Within transition-state theory on r²SCAN+rVV10, the reaction O-H* + butanal → O-(butanal·H)* on methylated amorphous SiO2 with 2.8 Si-CH3/nm² and 1.4 OH/nm² (model of SiOCH) (lateral cell area 1.45 nm², under 10 Pa of gas) (remark: this method missed its lab check on sticking probabilities; one patch of a glass that a learned potential made; the slab may have a lower form) is found to have an Arrhenius activation energy referenced to the adsorbed state at 250 °C of 1.70 eV, a log10 of the forward prefactor in s⁻¹ at 250 °C, with the adsorbed state as the initial state of 12.2, a log10 of the first-order rate constant for reaction of the adsorbed species, in s⁻¹, at 250 °C of -4.2, a log10 of the rate constant of the reverse reaction in s⁻¹ at 250 °C of -2.3 and a log10 of the gross forward rate per site in s⁻¹ at 250 °C, not corrected for the reverse reaction of -10.1.